Calculated properties

| crystal | space group | measured | functional | remark | energy of formation [eV/atom] |
|---|---|---|---|---|---|
| cubic Ba2SrSc | F-43m, cubic | - | AM05+SOC | - | 0.29 |
| trigonal Ta2Nb3VC6 | P3m1, trigonal | - | DFT-r2SCAN | - | -0.67 |
| orthorhombic Na2PdSe2 | Cmc21, orthorhombic | - | DFT-r2SCAN | - | -0.95 |
| cubic LaYGaIn | F-43m, cubic | - | DFT-PBEsol | - | -0.54 |
| orthorhombic Pb3Ge2Se2Te3 | Imm2, orthorhombic | - | DFT-PBEsol | - | -0.28 |
| orthorhombic Al2SSe2 | Imm2, orthorhombic | - | DFT-PBEsol | - | -0.88 |
| SrMgAl3 | I-4m2 | - | DFT-PBEsol | - | -0.19 |
| tetragonal Hf2Ir | I4/mcm, tetragonal | - | DFT-HSE06 | doubtful: it includes the strain energy of another functional's geometry | -0.79 |
| orthorhombic PtPd2Al | Fmmm, orthorhombic | - | DFT-HSE06 | - | -0.81 |
| rhombohedral AuRhSe2 | R-3m, rhombohedral | - | TPSS | doubtful: it includes the strain energy of another functional's geometry | -0.20 |
| tetragonal Mg3Y2Lu | P4/mmm, tetragonal | - | optB88-vdW | doubtful: it includes the strain energy of another functional's geometry | -0.07 |
| rhombohedral GaAlS3 | R3c, rhombohedral | - | MS-PBEl | - | -0.74 |
| tetragonal Ga4SnBi2Se | I-42m, tetragonal | - | DFT-PBEsol | - | -0.06 |
| rhombohedral BaNiCu2 | R3m, rhombohedral | - | PET-OMat-S (machine-learned potential) | - | -0.02 |
| orthorhombic IrPt2Cu | Pmmm, orthorhombic | - | DFT-PBEsol | - | 0.02 |
| VIn3O4Cl4 | Fmm2 | - | rVV10 | - | -1.63 |
| triclinic RbPCl3F | P1, triclinic | - | DFT-r2SCAN | - | -1.62 |
| TaWGe | P4/nmm | - | vdW-DF2 | doubtful: it includes the strain energy of another functional's geometry | 0.28 |
| tetragonal Sc3Pd2Zn | P4/mmm, tetragonal | - | DFT-HSE06 | doubtful: it includes the strain energy of another functional's geometry | -0.84 |
| tetragonal HfTaCu | I4mm, tetragonal | - | DFT-r2SCAN | - | 0.04 |
| Mg2BN2I | C2/c | - | PBEsol+SOC | - | -1.01 |
| La3Y3MgIn2Al3 | Imm2 | - | DFT-PBEsol | - | -0.39 |
| fluorite-type LaH2 | Fm-3m | formation enthalpy -49.6 kcal/mol, or -0.717 eV/atom (dissociation pressure) | DFT-r2SCAN | - | -0.74 |
| orthorhombic MoNAs | Cmc21, orthorhombic | - | DFT (LDA) | - | -0.44 |
| monoclinic Zn5NiO6 | C2/m, monoclinic | - | r2SCAN+rVV10 | - | -1.52 |
| orthorhombic TaNbPt | Fmmm, orthorhombic | - | TM | doubtful: it includes the strain energy of another functional's geometry | -0.40 |
| triclinic Hg3GeO4 | P1, triclinic | - | DFT (LDA) | doubtful: it includes the strain energy of another functional's geometry | -0.93 |
| orthorhombic CaLaAuNi | Amm2, orthorhombic | - | DFT (LDA) | - | -0.49 |
| cubic HfTaF6 | Fm-3m, cubic | - | LAK | doubtful: it includes the strain energy of another functional's geometry | -3.16 |
| TaGeSi | I4mm | - | MACE-MPA-0 (machine-learned potential) | - | -0.28 |
| Zr3TiPd2 | Amm2 | - | DFT (LDA) | doubtful: it includes the strain energy of another functional's geometry | -0.45 |
| tetragonal ScTi5W2Zn4 | I4/mmm, tetragonal | - | DFT (LDA) | doubtful: it includes the strain energy of another functional's geometry | -0.16 |